Computed values

Q: What does PBEsol give for InGa2AlSb4 (space group I-4) (+3% uniaxial strain along [110])?
A: The lowest optical phonon at the zone centre (negative if imaginary) is 48.89 cm⁻¹.

Task: estimate the HSE06 result for ScCoC2 (space group Amm2).
Answer: lowest optical phonon at the zone centre (negative if imaginary) 213.2 cm⁻¹

Q: What does r²SCAN+D3(BJ) give for NbSn3S8 (space group P-3m1) (at 1 GPa)?
A: The lowest optical phonon at the zone centre (negative if imaginary) is -69.53 cm⁻¹.

Q: What does PBEsol give for Mg2Hg4Se5S (space group Cm) (-0.75% biaxial strain in the (100) plane)?
A: The lowest optical phonon at the zone centre (negative if imaginary) is 22.36 cm⁻¹.

Q: What does PET-OMat-S (machine-learned potential) give for ordered Al1.5Ga0.5SbBi (space group Fmm2)?
A: The lowest optical phonon at the zone centre (negative if imaginary) is 51.16 cm⁻¹.

Q: What does HSE06 give for Ti4VC4 (space group I4/m)?
A: The lowest optical phonon at the zone centre (negative if imaginary) is 280.3 cm⁻¹.

Task: estimate the SevenNet-l3i5 (machine-learned potential) result for ordered In0.6Ga0.4P0.4Sb0.6 (space group R3m) (+1% uniaxial strain along [0001]).
Answer: lowest optical phonon at the zone centre (negative if imaginary) 26.12 cm⁻¹

Q: What does PBEsol give for ordered Cd0.6Mg0.4Se0.4Te0.6 (space group R3m)?
A: The lowest optical phonon at the zone centre (negative if imaginary) is 20.64 cm⁻¹.